* RaLa2Cr2TiO9 (Cmmm): hybrid DFT (HSE06) calculated smallest valence-to-conduction band separation at the same k-point 3.45 eV, bandgap calculated with spin–orbit coupling (SOC) 3.45 eV
* Ba2GeTe5 (Pnma): hybrid DFT (HSE06) calculated smallest valence-to-conduction band separation at the same k-point 0.38 eV, bandgap calculated with spin–orbit coupling (SOC) 0.22 eV, calculated smallest direct gap including spin–orbit coupling (SOC) 0.35 eV
* LiPaCl6 (C2/m): hybrid DFT (HSE06) calculated smallest valence-to-conduction band separation at the same k-point 4.10 eV, bandgap calculated with spin–orbit coupling (SOC) 3.92 eV, calculated smallest direct gap including spin–orbit coupling (SOC) 3.94 eV
* PaO2Br (Cmcm): hybrid DFT (HSE06) calculated smallest valence-to-conduction band separation at the same k-point 3.89 eV, bandgap calculated with spin–orbit coupling (SOC) 3.48 eV, calculated smallest direct gap including spin–orbit coupling (SOC) 3.59 eV